Within r2SCAN, migration of the Ni_Ca–Vac_Ca pair in fluorite calcium fluoride (path: the lowest for long-range travel, charge -2) (remark: a rival form or path lies close; the supercell may bias an open shell's anisotropy; not checked against measurements) is found to have a lowest eigenvalue of the saddle-point elastic dipole tensor relative to the orientation-averaged ground state (positive for lattice expansion) of -3.2 eV, an intermediate principal component of the activation elastic dipole, saddle point minus orientation-averaged ground state (positive if it expands the crystal) of 7.3 eV and a maximum eigenvalue of the elastic dipole difference P_saddle − ⟨P_gs⟩, with ⟨ ⟩ the average over orientations (positive = expansive) of 13.8 eV. Within PBEsol, migration of the Zr_Ta–Vac_Ta pair in tantalum in No. 229 (path: the lowest for long-range travel) (remark: this method missed its lab check) is found to have a lowest eigenvalue of the saddle-point elastic dipole tensor relative to the orientation-averaged ground state (positive for lattice expansion) of -1.6 eV, an intermediate principal component of the activation elastic dipole, saddle point minus orientation-averaged ground state (positive if it expands the crystal) of 0.9 eV and a maximum eigenvalue of the elastic dipole difference P_saddle − ⟨P_gs⟩, with ⟨ ⟩ the average over orientations (positive = expansive) of 3.0 eV. Within PBEsol, Ga migration by the interstitial mechanism in rhombohedral LaAlO3 in R-3c (path: the lowest for long-range travel along one line, charge +3) (remark: rough, as the host's stress is far from linear; a rival form or path lies close; not checked against measurements) is found to have a lowest eigenvalue of the saddle-point elastic dipole tensor relative to the orientation-averaged ground state (positive for lattice expansion) of -5.8 eV, an intermediate principal component of the activation elastic dipole, saddle point minus orientation-averaged ground state (positive if it expands the crystal) of -3.7 eV and a maximum eigenvalue of the elastic dipole difference P_saddle − ⟨P_gs⟩, with ⟨ ⟩ the average over orientations (positive = expansive) of 26.2 eV. Iron interstitial migration in zircon-type hafnium silicate (path: the lowest for long-range travel along one line, charge +3) was studied in r2SCAN (remark: the supercell may bias an open shell's anisotropy; not checked against measurements), where its lowest eigenvalue of the saddle-point elastic dipole tensor relative to the orientation-averaged ground state (positive for lattice expansion) equals -2.2 eV, its intermediate principal component of the activation elastic dipole, saddle point minus orientation-averaged ground state (positive if it expands the crystal) equals 1.3 eV and its maximum eigenvalue of the elastic dipole difference P_saddle − ⟨P_gs⟩, with ⟨ ⟩ the average over orientations (positive = expansive) equals 3.6 eV.